crystal & space group & method & crystallographic density D$_x$ [g/cm³] & decomposition energy ΔE$_d$ (compound minus competing phases) [meV/atom] \\
\hline
CrGa$_2$O$_5$ & Pnnm & r²SCAN+U & 4.53 & 96 \\